PBEsol predicts that AlSbF6 (C2/m) has a computed E_g^dir of 4.730 eV.
vdW-DF2 predicts that NiNbP2 (P6_3/mmc) (keeping the NiMoP2 lattice) has a computed band gap of 0.00 eV.
r2SCAN+D3(BJ) gives AlTe (R-3m) (starting from the C2/m structure) (remark: doubtful: two programs disagree under rev-vdW-DF2) a κ_ph ∥ c at 300 K of 1.503 W/(m K).
HSE06 predicts that ordered Sn0.375Si0.625 (R3m) has an atomic volume of 25.3 Å^3/atom.